Computed values

| Compound | Space group | System | Functional | Remark | Result |
|---|---|---|---|---|---|
| tetragonal Ag2ZnSiSe4 | I-4 | face: (0 0 1) | r²SCAN+rVV10 | - | minimum surface energy among terminations of the (001) plane 0.50 J/m2; (001) work function for the energetically most favorable termination 5.83 eV |
| monoclinic Mg7Cd8Zn16SnTe32 | Cm | - | HSEsol | - | formation enthalpy -0.62 eV atom⁻¹ |
| monoclinic Ta7Se2S | C2/m | - | r²SCAN+rVV10 | - | formation enthalpy -0.50 eV atom⁻¹ |
| orthorhombic NaAgMoO4 | Imma | - | HSE06 | - | calculated energy band gap 3.77 eV |
| La4Si2PO8Cl | P21/m | - | r²SCAN+rVV10 | - | shear modulus G 49 GPa; Young modulus 124 GPa |
| monoclinic FeCo47Si23B | Pm | - | r2SCAN | - | net magnetization 0.55 Bohr magnetons per atom |
| trigonal K2Hf(PO4)2 | P-3 | - | HSE06 | - | calculated energy band gap 6.88 eV |
| orthorhombic Hf3NbC4 | Cmmm | - | r2SCAN | - | volume 12.1 Å^3/atom |
| tetragonal Zr14NbAg2Hg2Sn | P42/m | (211) surface plane | r²SCAN+rVV10 | - | E_surf 2.03 J/m2 |
| rhombohedral MgSc8In22TcS48 | R3 | - | r2SCAN | the magnetic order is undecided | maximum on-site magnetic moment 1.95 μB |
| Co5Cu3Al8 | Pm-3m | - | r2SCAN | - | shear modulus G 85 GPa; Young modulus 216 GPa |
| monoclinic ordered In0.25Ga0.75Te | Pm | - | the study of doping limits (r²SCAN+rVV10, against HSE06's band edges) | - | p-type doping limit relative to the valence band maximum -0.62 eV; n-type doping limit below the CBM 0.09 eV |
| trigonal Ni3Zn2Ge4 | P-3m1 | (0001) surface plane, ISPIN = 1 | r2SCAN | - | E_surf 0.81 J/m2 |
| cubic Y2Ni2O7 | Fd-3m | (110) surface plane, ISPIN = 1 | r²SCAN+U | may be polar | E_surf 1.53 J/m2 |
| hexagonal Zr2Sn | P63/mmc | (10-10) surface plane | r2SCAN | - | E_vac − EF 3.61 eV |
| monoclinic Mg2Au3TaO6 | C2/m | - | r2SCAN | with spin-orbit coupling | energy relative to the most stable decomposition products 48 meV per atom |
| La3P2N | Pnma | - | HSE06 | - | calculated energy band gap 0.82 eV |
| trigonal K2Sc9Te10 | P-3m1 | - | r²SCAN+rVV10 | the magnetic order is undecided | maximum on-site magnetic moment 0.54 μB; net magnetization 0.03 T; absolute DOS spin polarization at EF 12 %; ferromagnetic stabilization energy relative to the lowest competing magnetic order 0.0 meV per magnetic atom |
| tetragonal BeSiAs2 | P-4m2 | - | HSE06 | - | net magnetization 0.00 Bohr magnetons per atom |
| Y16Pt7Ge8 | Pm | - | r2SCAN | - | calculated energy band gap 0.00 eV |
| orthorhombic BaLu2O4 | Cmcm | - | HSE06 | - | formation enthalpy -3.33 eV atom⁻¹ |
| trigonal LiPt3Cu | P3m1 | - | r2SCAN | - | volume 14.0 Å^3/atom |
| orthorhombic Rb2MoO4 | Pnma | - | PBEsol | - | net magnetization 0.00 Bohr magnetons per atom |
| monoclinic La12Ce4OTe31 | Cm | - | r2SCAN | - | volume 32.4 Å^3/atom |